Calculations on O-site vacancy in a low-density amorphous InGaZnO4 model (4.75 g/cm³) (simulation cell of 168 atoms, sample ID 4) with hybrid DFT (HSE06) (remark: a learned potential made the glass; not checked against measurements; the RPA puts such levels lower in energy; corrected for the glass's own relaxation) yield a defect level +2/0 below EC (positive = below the CBM), with each charge state at its minimum-energy site of 0.14 eV.
With r²SCAN+rVV10, we obtain for 2,2,6,6-tetramethyl-3,5-heptanedione (enol) adsorbed on dried amorphous SiO2, with strained, exposed Si and 1.4 free OH per nm² (molecular adsorption, coverage 0.34 nm⁻²) (remark: one small patch, and a learned potential made the glass; the surface is metastable, as it has a lower form) an adsorbate charge state from Bader charge analysis (net charge, electron gain negative) of 0.02 e and a change in vacuum level on adsorption of -0.51 eV.